[DFT (PBEsol)] Mn3OF5 (space group P-1), (001) in-plane biaxial strain of +3% (remark: not the ground state): longest O–neighbour distance in the first coordination sphere = 1.963 Å, lattice strain perpendicular to the (001) planes = -2.712 %
[DFT (PBEsol)] GeSi3O8 (space group C2), -2.4% [010] uniaxial strain: longest O–neighbour distance in the first coordination sphere = 1.743 Å, mean ε_trans = 0.042 %
[DFT (PBE)] Mg4Zn3O7 (space group Imm2), (010) in-plane biaxial strain of +3%: longest O–neighbour distance in the first coordination sphere = 2.260 Å, lattice strain perpendicular to the (010) planes = -2.492 %
[DFT (PBEsol)] oxyvanite (trivanadium pentoxide), (001) in-plane biaxial strain of -2%: longest O–neighbour distance in the first coordination sphere = 2.082 Å, lattice strain perpendicular to the (001) planes = 1.898 %
[DFT (PBEsol)] monoclinic hafnia (space group P21/c), (010) in-plane biaxial strain of +1%: longest O–neighbour distance in the first coordination sphere = 2.254 Å, lattice strain perpendicular to the (010) planes = -0.835 %
[PBE+D3(BJ)] VAsO5 (space group Pmn21): longest O–neighbour distance in the first coordination sphere = 2.015 Å
[DFT (PBE)] MgZn6O7 (space group Cm), (001) in-plane biaxial strain of +1.5%: longest O–neighbour distance in the first coordination sphere = 2.019 Å, lattice strain perpendicular to the (001) planes = -1.925 %
[DFT (PBE)] SnWO5 (space group Pm), under an applied pressure of 12 GPa: longest O–neighbour distance in the first coordination sphere = 2.150 Å, dilatation ΔV/V = -10.28 %
[DFT (PBEsol)] BWO (space group Cmce), +2% [001] uniaxial strain: longest O–neighbour distance in the first coordination sphere = 2.366 Å, mean ε_trans = -0.791 %
[DFT (PBEsol)] W2MoS6O3 (space group Cmmm), under an applied pressure of 2 GPa: longest O–neighbour distance in the first coordination sphere = 1.878 Å, dilatation ΔV/V = -1.987 %
[DFT (PBEsol)] Al8O8TeSe3 (space group C2/m), under an applied pressure of 7.5 GPa: longest O–neighbour distance in the first coordination sphere = 1.903 Å, dilatation ΔV/V = -5.316 %
[DFT (PBE)] LuScTa2O8 (space group P2), (001) in-plane biaxial strain of -1.6%: longest O–neighbour distance in the first coordination sphere = 2.244 Å, lattice strain perpendicular to the (001) planes = 1.298 %
[DFT (PBE)] GeZr2O6 (space group C2), +1% [001] uniaxial strain: longest O–neighbour distance in the first coordination sphere = 1.968 Å
[DFT (PBEsol)] Hf2ZrSiO8 (space group I-4m2) (remark: doubtful): longest O–neighbour distance in the first coordination sphere = 2.054 Å
[DFT (PBE)] TiWO5 (space group Amm2), +3% [001] uniaxial strain: longest O–neighbour distance in the first coordination sphere = 2.095 Å, mean ε_trans = -0.681 %
[DFT (PBEsol)] ScTaO4 (space group Pnc2), +0.8% uniaxial strain along [001]: longest O–neighbour distance in the first coordination sphere = 2.154 Å, mean ε_trans = -0.239 %
[DFT (PBEsol)] ScCu2InO4 (space group C2/m), (100) in-plane biaxial strain of +2.4%: longest O–neighbour distance in the first coordination sphere = 1.820 Å, lattice strain perpendicular to the (100) planes = -1.535 %
[DFT (PBEsol)] InCuO (space group Cmme): longest O–neighbour distance in the first coordination sphere = 1.819 Å
[DFT (PBEsol)] SrMnCO2 (space group Pmmm): longest O–neighbour distance in the first coordination sphere = 1.977 Å
[DFT (PBE)] WTi2VO8 (space group C2/m), -0.5% biaxial strain in the (010) plane: longest O–neighbour distance in the first coordination sphere = 2.042 Å, lattice strain perpendicular to the (010) planes = 0.371 %
[DFT (PBEsol)] Hf3WO8 (space group Pmmm), (001) in-plane biaxial strain of +2%: longest O–neighbour distance in the first coordination sphere = 2.669 Å, lattice strain perpendicular to the (001) planes = -1.938 %
[DFT (PBEsol)] Nb3WO8 (space group C2/m), -1.5% [010] uniaxial strain: longest O–neighbour distance in the first coordination sphere = 2.075 Å, mean ε_trans = 0.408 %
[DFT (PBEsol)] SiGeO4 (space group Cmmm), (001) in-plane biaxial strain of -0.75%: longest O–neighbour distance in the first coordination sphere = 1.907 Å, lattice strain perpendicular to the (001) planes = 0.445 %
[DFT (PBE)] Sb3O7F (space group Cmmm): longest O–neighbour distance in the first coordination sphere = 2.123 Å
[DFT (PBE)] MgScYO4 (space group Aem2), under an applied pressure of 3 GPa: longest O–neighbour distance in the first coordination sphere = 2.234 Å, dilatation ΔV/V = -3.262 %
[DFT (r2SCAN)] La3NbO7 (space group Cmcm): longest O–neighbour distance in the first coordination sphere = 2.436 Å
[DFT (PBEsol)] silicon dioxide (space group Pna21), -0.8% [001] uniaxial strain: longest O–neighbour distance in the first coordination sphere = 1.620 Å, mean ε_trans = 0.009 %
[DFT (PBE)] SnSi2O6 (space group C222): longest O–neighbour distance in the first coordination sphere = 1.630 Å
[DFT (PBE)] SiTeO4 (space group Cmmm), under an applied pressure of 10 GPa: longest O–neighbour distance in the first coordination sphere = 1.857 Å, dilatation ΔV/V = -4.689 %
[DFT (PBEsol)] monoclinic tungsten(VI) oxide (space group P21/c), (001) in-plane biaxial strain of +1%: longest O–neighbour distance in the first coordination sphere = 2.059 Å, lattice strain perpendicular to the (001) planes = -0.669 %
[DFT (PBE)] HfNbO4 (space group Pmmn), (001) in-plane biaxial strain of +0.5%: longest O–neighbour distance in the first coordination sphere = 2.069 Å, lattice strain perpendicular to the (001) planes = -0.278 %
[DFT (PBE)] CdZn5O6 (space group Cm), -2% [100] uniaxial strain: longest O–neighbour distance in the first coordination sphere = 2.204 Å, mean ε_trans = 0.715 %